Simulation summary

formula & space group & case & theory & remark & result \\
\hline
amorphous 1:1:4 indium-gallium-zinc oxide & - & O atom (bonded to 2 Ga and 1 Zn at 1.84 to 1.96 Å), pristine, quenched model 1 & r2SCAN meta-GGA & such values missed their lab check; a learned potential made the glass & C_Q(¹⁷O) 5.47 MHz; quadrupolar asymmetry 0.38 \\
C_Si defect 0.6 Å beneath the Co/Si-terminated (100) surface of CoSi & - & C moves off-site on relaxation & BEEF-vdW on rescaled rev-vdW-DF2 geometries & the same calculation in rev-vdW-DF2 missed its lab check on pure metals; the clean slab may be magnetic & substitution energy of C for Si (C referenced to gas-phase CH$_{4}$ minus 2 H$_{2}$, Si to solid Si) 4.12 eV \\
pristine Cu(111) & - & reaction [C6H5S]* + Hf(NMe2)4 → NMe2* + [C6H5S]Hf(NMe2)3 (Hf(NMe2)4 = tetrakis(dimethylamido)hafnium) at a full inhibitor layer of benzenethiol (bound by PhSH → C6H5S* + ½ H2; 5.4 per nm²), less one molecule per cell,, 1.48 nm² slab cell, gas phase at 10 Pa & transition-state theory on r²SCAN+rVV10 & not checked against measurements; a higher saddle may lie on the way; an inhibitor lifts off the surface, over an unknown barrier; from a constrained structure, not a true saddle; with estimated vibrations & log10 of the site-normalised net rate (s⁻¹) at 150 °C, parallel reactions not considered -27.4; log10 of the site-normalised net rate (s⁻¹) at 250 °C, parallel reactions not considered -23.2; log10 of the site-normalised net rate (s⁻¹) at 350 °C, parallel reactions not considered -20.3 \\
H transfer to the surface, AlH$_{3}$(N(CH$_{3}$)$_{3}$)* → AlH$_{2}$(N(CH$_{3}$)$_{3}$)* + H*, on Ni(111) & - & - & rev-vdW-DF2 & it probably has a faster way to split & Al-H bond length in the transition state (breaking bond) 2.01 angstrom; abs(ν$_{imag}$) at the TS, rigid slab 220 cm⁻¹; net charge on the adsorbate at the saddle point (Bader partitioning) 0.82 e; ZPVE correction to the forward barrier height -0.04 eV \\
niobium & Im$\bar{3}$m & substitutional beryllium impurity & r2SCAN meta-GGA & - & point-defect relaxation volume from a 216-site supercell calculation -7.5 Å^3; shortest defect–Nb distance 2.81 angstrom; Bader charge on the Be point-defect atom -0.12 e \\
substitutional Cu on the Ti site in amorphous TiN & - & mean of the per-site values & r2SCAN meta-GGA & not checked against measurements; a learned potential made the glass; only 2 sites gave a value; sites were chosen for an easy hop of the host's atom & E$_{m}$ (hop into adjacent Ti vacancy) 0.21 eV; activation energy of the vacancy hop relative to that of Ti itself (difference in barriers minus vacancy binding) -0.88 eV \\
rhodium aluminide & Pm$\bar{3}$m & H$_{i}$ diffusion, H surrounded by 3 Rh and 2 Al at the rate-determining saddle point for three-dimensional diffusion & r2SCAN meta-GGA & - & net Bader charge of hydrogen -0.54 e; Bader atomic volume of hydrogen 4.0 Å^3 \\
AlN (wurtzite), Ca content 8.33% and Ge content 8.33% of cation sites & - & stress-free, one Al$_{40}$Ca$_{4}$Ge$_{4}$N$_{48}$ SQS, homogeneous ferroelectric reversal along the path through the layered-hexagonal nonpolar reference & r²SCAN+rVV10 & this method missed its lab check; real films switch at far lower fields & theoretical intrinsic coercivity from the steepest slope of the polarization-reversal path, forward 32.8 MV/cm; E$_{c}$ (intrinsic, max. path slope, backward) 32.9 MV/cm \\